First-principles data

[GFN1-xTB (tight binding)] InGa5NP4As (space group R3, no. 146): energy of mixing from In6NP4As and Ga6NP4As in the R3 structure = -83.94 meV/atom
[SCAN+rVV10] In3Ga3NP4As (space group P1, no. 1) (remark: doubtful: it includes the strain energy of another functional's geometry): energy of mixing from In6NP4As and Ga6NP4As in the R3 structure = -11.93 meV/atom